formula; symmetry; case; method; result
demicheleite-(Cl) (BiSCl); -; -1.5% strain applied along the [010] axis; PBE+D3(BJ); "longest distance from Bi to its first shell of neighbours 2.920 Å; mean transverse strain 0.530 %"
Bi-IV; -; -1.5% biaxial strain parallel to (100); DFT-PBEsol; "longest distance from Bi to its first shell of neighbours 3.729 Å; strain normal to the (100) plane 1.900 %"
beta-BiI; -; +1.5% biaxial strain parallel to (001); PBE+D3(BJ); "longest distance from Bi to its first shell of neighbours 3.138 Å; strain normal to the (001) plane -1.000 %"
BiSb₃Te₆; Cm; -2.4% biaxial strain parallel to (100); PBE+D3(BJ); "longest distance from Bi to its first shell of neighbours 3.187 Å; strain normal to the (100) plane 2.622 %"
Ba2ZnBiSb; Ima2; +1.2% biaxial strain in the (100) plane; DFT-PBE; "longest distance from Bi to its first shell of neighbours 2.897 Å; strain normal to the (100) plane -0.530 %"
BiSbAs2O10; P-1; +1% biaxial strain in the (100) plane; DFT-PBE; "longest distance from Bi to its first shell of neighbours 2.192 Å; strain normal to the (100) plane -0.485 %"
intermetallic K₂AgBi; Cmcm; -1.5% strain applied along the [100] axis; DFT-PBE; "longest distance from Bi to its first shell of neighbours 2.822 Å; mean transverse strain 0.216 %"
LiBiZr2Se6; Pmm2; at 0.5 GPa; DFT-PBEsol; "longest distance from Bi to its first shell of neighbours 2.891 Å; change in volume -1.146 %"
Sr2BiTaO6; Amm2; -; DFT-PBEsol; longest distance from Bi to its first shell of neighbours 2.345 Å
Ba2Bi2O5; P21/c; -1.2% biaxial strain in the (001) plane; DFT-r2SCAN; "longest distance from Bi to its first shell of neighbours 2.466 Å; strain normal to the (001) plane 1.163 %"
BiMnS₂Cl; C2/m; +1% biaxial strain parallel to (001); DFT-PBEsol; "longest distance from Bi to its first shell of neighbours 2.951 Å; strain normal to the (001) plane -0.783 %"
BiCuTeSe; Pmc2₁; +1% biaxial strain parallel to (100); DFT-PBE; "longest distance from Bi to its first shell of neighbours 3.286 Å; strain normal to the (100) plane -0.591 %"
GeBiSbTe₄; C2/m; +2% biaxial strain parallel to (001); DFT-PBE; "longest distance from Bi to its first shell of neighbours 3.430 Å; strain normal to the (001) plane -1.549 %"
Bi₃V₃N₈ (bismuth vanadium nitride); Pm; -1.6% strain applied along the [100] axis; DFT-PBE; "longest distance from Bi to its first shell of neighbours 2.313 Å; mean transverse strain 0.329 %"
ordered Mg₀.₅Zn₀.₅Bi₂O₆; Pm; +0.8% biaxial strain parallel to (001); DFT-PBEsol; "longest distance from Bi to its first shell of neighbours 2.185 Å; strain normal to the (001) plane -0.543 %"
Bi₄PO₄Cl; C2/m; -2% biaxial strain parallel to (001); DFT-PBE; "longest distance from Bi to its first shell of neighbours 2.429 Å; strain normal to the (001) plane 1.351 %"
Ga₆SbBi₅; Pmm2; +2.4% strain applied along the [100] axis; DFT-r2SCAN; "longest distance from Bi to its first shell of neighbours 2.765 Å; mean transverse strain -0.619 %"
intermetallic Ni₂GaBi; Pmc2₁; -; DFT-PBEsol; longest distance from Bi to its first shell of neighbours 2.674 Å
TiFeBiPbO₆; Imm2; +3% biaxial strain parallel to (001); DFT-r2SCAN; "longest distance from Bi to its first shell of neighbours 2.285 Å; strain normal to the (001) plane -5.670 %"
intermetallic AgInBi; Imm2; -; DFT-r2SCAN; longest distance from Bi to its first shell of neighbours 3.582 Å
intermetallic Cr₂AlBi; P2₁; +3% biaxial strain parallel to (001); DFT (LDA); "longest distance from Bi to its first shell of neighbours 3.289 Å; strain normal to the (001) plane -3.221 %"
intermetallic Ba₂InBi; Amm2; -; DFT-PBE; longest distance from Bi to its first shell of neighbours 3.175 Å
Al₄P₂BiSb; Pmm2; +1.2% strain applied along the [010] axis; DFT-PBEsol; "longest distance from Bi to its first shell of neighbours 2.681 Å; mean transverse strain -0.317 %"
BiAsSb₆Se₁₂; Pm; -1% biaxial strain parallel to (001); PBE+D3(BJ); "longest distance from Bi to its first shell of neighbours 2.967 Å; strain normal to the (001) plane 1.079 %"
CuBiSe2; Pmmn; +1.6% biaxial strain in the (010) plane; PBE+D3(BJ); longest distance from Bi to its first shell of neighbours 3.077 Å
intermetallic Cs₃Bi₂; C2/c; +1% strain applied along the [100] axis; DFT-PBEsol; "longest distance from Bi to its first shell of neighbours 2.940 Å; mean transverse strain -0.307 %"
Ga₅P₂Bi₃; Imm2; -1.5% biaxial strain parallel to (100); DFT-PBE; "longest distance from Bi to its first shell of neighbours 2.762 Å; strain normal to the (100) plane 1.026 %"
intermetallic CuNi₃Sn₂Bi; Cm; +1% strain applied along the [001] axis; DFT-PBEsol; "longest distance from Bi to its first shell of neighbours 2.835 Å; mean transverse strain -0.426 %"
Ca2BiTaO6; P21/c; at 16 GPa; DFT-PBEsol; "longest distance from Bi to its first shell of neighbours 2.201 Å; change in volume -10.45 %"
Bi₃SbPO₄Cl; Cm; +1.2% biaxial strain parallel to (001); DFT-PBE; "longest distance from Bi to its first shell of neighbours 2.370 Å; strain normal to the (001) plane -0.756 %"
BiSbS2I2; Pmn21; +1.5% uniaxial strain along [100]; PBE+D3(BJ); "longest distance from Bi to its first shell of neighbours 2.777 Å; mean transverse strain -0.573 %"
SrBiO₃ (strontium bismuth oxide); P2₁/c; +3% biaxial strain parallel to (001); DFT-r2SCAN; "longest distance from Bi to its first shell of neighbours 2.396 Å; strain normal to the (001) plane -2.012 %"